DFT results

When an O atom (bonded to 1 In, 1 Ga and 1 Zn; 3.06 Å from the defect) at an O vacancy holding one H (charge -1; as H on metal; the missing O was bonded to 3 In and 1 Ga; nearest metals In at 1.6 Å, In at 1.8 Å, In at 2.2 Å, Zn at 3.5 Å and Ga at 3.6 Å) in amorphous-phase InGaZnO4 is calculated with LAK on r2SCAN geometries (remark: such values missed their lab check; a learned potential made the glass; metals trap two of the electrons, and in HSE06 such forms are almost never as stable as charge +1; the sign means little, as η is near 1), the ¹⁷O NMR quadrupolar coupling parameter C_Q is -4.42 MHz.